Calculated properties

Ge(111) surface with each topmost Ge atom bonded to one H atom, etch step (*Ge)SiH2(OH) + HCl(g) → *GeH + SiH2Cl(OH)(g) (HCl breaking the last Si-Ge back bond), 1.25 nm² supercell; rev-vdW-DF2//r2SCAN+rVV10 (remark: r2SCAN+rVV10 missed its lab check on barriers); activation barrier (from the adsorbed state) 1.22 eV; transition-state energy (relative to the separated reactants) 0.91 eV; reverse barrier (from the adsorbed products) 1.69 eV